{"compound": "HgCd4O5(100) surface", "space_group": "No. 12", "system": "4.8 Å thick", "method": "optPBE-vdW", "valence band maximum below the vacuum level [eV]": 4.84}
{"compound": "AlNaFr2Cl6(110) surface", "space_group": "No. 225", "system": "14.6 Å thick", "method": "sX-LDA", "valence band maximum below the vacuum level [eV]": 7.43}
{"compound": "ZrTeSe4", "space_group": "No. 10", "system": "isolated sheet, 1L", "method": "rev-vdW-DF2", "valence band maximum below the vacuum level [eV]": 5.87}
{"compound": "anti-B-sesquioxide-type magnesium nitride(100) surface", "space_group": "No. 12", "system": "15.3 Å thick", "method": "DFT-LDA", "valence band maximum below the vacuum level [eV]": 4.43}
{"compound": "anticotunnite lithium sulfide(010) surface", "system": "9.4 Å thick", "method": "HSE06 hybrid DFT", "valence band maximum below the vacuum level [eV]": 5.65}
{"compound": "HfZr2S6", "space_group": "P-31m", "system": "sheet, 1 layer", "method": "HSE06+D3", "valence band maximum below the vacuum level [eV]": 7.06}
{"compound": "Pb3CdSeTe3", "space_group": "Amm2", "system": "(010) surface, 8.8 Å film", "method": "HSE06 hybrid DFT", "valence band maximum below the vacuum level [eV]": 4.92}
{"compound": "ZnO (zinc oxide)", "space_group": "No. 62", "system": "(001) face, 13.0 Å thick", "method": "r²SCAN+D3(BJ)", "valence band maximum below the vacuum level [eV]": 5.44, "measured": "ZnO (P63mc): ionisation energy 7.7 eV (hole-blocking layer, quoted as HOMO level)"}
{"compound": "HfSeHBr", "system": "isolated sheet", "method": "HSE06 hybrid DFT", "remark": "doubtful", "valence band maximum below the vacuum level [eV]": 6.66}
{"compound": "RhNaS2(11-20) surface", "space_group": "No. 164", "system": "7.2 Å thick", "method": "r2SCAN meta-GGA", "valence band maximum below the vacuum level [eV]": 4.77}
{"compound": "RbCs2I3(100) surface", "space_group": "No. 71", "system": "5.3 Å thick", "method": "r2SCAN meta-GGA", "valence band maximum below the vacuum level [eV]": 5.54}
{"compound": "AlB2P2As(100) surface", "space_group": "No. 119", "system": "3.4 Å thick", "method": "PBEsol+D3(BJ)", "valence band maximum below the vacuum level [eV]": 4.98}